Crystal	Symmetry	Case	Method	N(E) within ~0.2 eV of EF [states/eV per atom]
LiBC5	Amm2	(010) surface, 3.8 Å film	PBE	0.171